Computed values

r2SCAN meta-GGA gives tetragonal ScPd₃In₂ in P4/mmm, tetragonal a ΔHf of -0.7 eV atom⁻¹. r2SCAN meta-GGA gives hcp technetium a ΔHf of 0.0 eV atom⁻¹. r2SCAN meta-GGA predicts that HfZrPdCu in Amm2 has a ΔHf of -0.4 eV atom⁻¹. r2SCAN meta-GGA gives orthorhombic Y₂Ag in Cmcm, orthorhombic a ΔHf of -0.2 eV atom⁻¹. r²SCAN+rVV10 predicts that Ba3VS5 in Pnma has a ΔHf of -2.0 eV atom⁻¹. r²SCAN+U+rVV10 gives monoclinic Mn₃In₂F₈ in C2/m, monoclinic a ΔHf of -2.5 eV atom⁻¹. r2SCAN meta-GGA gives monoclinic Y₆AsN₂S₂ in C2/m, monoclinic a ΔHf of -1.8 eV atom⁻¹. r2SCAN meta-GGA gives orthorhombic Ca₈Pt₂Au₃ in Cmmm, orthorhombic a ΔHf of -0.7 eV atom⁻¹. r2SCAN meta-GGA gives monoclinic BaAg₂TiF₈ in P2/m, monoclinic a ΔHf of -3.0 eV atom⁻¹. r2SCAN meta-GGA gives LaMg2Co in Cmcm a ΔHf of 0.0 eV atom⁻¹. r2SCAN meta-GGA predicts that monoclinic Sr₅In in C2/m, monoclinic has a ΔHf of -0.2 eV atom⁻¹. r²SCAN+rVV10 predicts that RbK3Tl4Br8 in R-3m has a ΔHf of -1.4 eV atom⁻¹. r2SCAN meta-GGA predicts that tetragonal Sc₃Ag₂Au in P4/mmm, tetragonal has a ΔHf of -0.5 eV atom⁻¹. r2SCAN meta-GGA gives monoclinic La₄NiRh in P2₁/m, monoclinic a ΔHf of -0.4 eV atom⁻¹. r2SCAN meta-GGA gives RhPt9Al2 in P4/mmm a ΔHf of -0.5 eV atom⁻¹. r2SCAN meta-GGA predicts that orthorhombic La₂Pd₃Au in Fmmm, orthorhombic has a ΔHf of -0.8 eV atom⁻¹. r2SCAN meta-GGA predicts that Nb3Ru2 in P4/mmm has a ΔHf of -0.2 eV atom⁻¹. r²SCAN+rVV10 predicts that monoclinic LaAg₂SnSe₄ in P2/m, monoclinic has a ΔHf of -0.9 eV atom⁻¹. r²SCAN+rVV10 gives monoclinic ordered TlBr₀.₇₅Cl₀.₂₅ in P2/c, monoclinic a ΔHf of -1.0 eV atom⁻¹. r2SCAN meta-GGA gives HoRh4B4 in P42/nmc a ΔHf of -0.6 eV atom⁻¹. r²SCAN+rVV10 gives triclinic HgNiPaSe₃ in P1̄, triclinic a ΔHf of -0.8 eV atom⁻¹. r2SCAN meta-GGA gives hexagonal URu₃B₂ in P6/mmm, hexagonal a ΔHf of -0.5 eV atom⁻¹. r2SCAN meta-GGA predicts that monoclinic CmCrPo₂O in C2/m, monoclinic has a ΔHf of -1.5 eV atom⁻¹. r2SCAN meta-GGA predicts that PaPdSi in P3m1 has a ΔHf of -0.7 eV atom⁻¹. r²SCAN+rVV10 predicts that tetragonal K₂CuAuI₆ in I4/mmm, tetragonal has a ΔHf of -0.7 eV atom⁻¹. r2SCAN meta-GGA gives orthorhombic Y₂ScCu₄Ge₂Si₂ in Immm, orthorhombic a ΔHf of -0.7 eV atom⁻¹. r2SCAN meta-GGA gives hexagonal V₂ZnN in P6₃/mmc, hexagonal a ΔHf of -0.8 eV atom⁻¹. r²SCAN+rVV10 gives Rb4HBr2Cl in P2/m a ΔHf of -1.6 eV atom⁻¹. r²SCAN+U predicts that 2H-strontium cobaltite has a ΔHf of -1.9 eV atom⁻¹. r²SCAN+rVV10 gives triclinic NaPdH₂F₈ in P1̄, triclinic a ΔHf of -1.7 eV atom⁻¹. r²SCAN+rVV10 predicts that C11H14Cl2F4N2OOs in P-1 has a ΔHf of -0.5 eV atom⁻¹. r2SCAN meta-GGA gives YRh2Si2 in I4/mmm a ΔHf of -1.2 eV atom⁻¹.